We ran ωB97M-V/SMD//B3LYP-D4 with no outer waters on aqueous [Hf(C7H3NO4)(OH)2(H2O)2] (pentagonal bipyramidal, singlet, ligand bound by 2 carboxyl O and 1 ring N; ligand, in any protonation state: dipicolinate) and found that its intrinsic atomic orbital (IAO) charge of the Hf atom is 1.70 e, its intrinsic atomic orbital charge on the dipicolinate ligand is -1.16 e, its IAO group charge averaged over the hydroxide ligands is -0.47 e, its average IAO charge per water ligand is 0.20 e and its most positive H atomic charge (IAO) is 0.447 e.

When [Hf(C2H3O2)2(OH)3(H2O)]− in water (pentagonal bipyramidal, singlet, ligand bound by 3 carboxyl O; ligand, in any protonation state: acetate) is calculated with ωB97M-V/SMD//B3LYP-D4 with no outer waters, the intrinsic atomic orbital (IAO) charge of the Hf atom is 1.67 e, the mean intrinsic atomic orbital charge per acetate ligand is -0.58 e, the IAO group charge averaged over the hydroxide ligands is -0.53 e, the intrinsic atomic orbital (IAO) charge of the aqua ligand is 0.07 e and the most positive H atomic charge (IAO) is 0.418 e.